crystal  space group  system  functional  result
Al3Ni2  P-3m1  vacancy-assisted vanadium migration, Al-site substitutional–vacancy pair, vacancy also on the Al site  PBEsol on r2SCAN geometries  μ(V) at the transition state 0 μB
Ni2Si  Pnma  vanadium substituting for Ni, most favorable crystallographically distinct site  RPBE on r2SCAN geometries  V magnetic moment 0.91 μB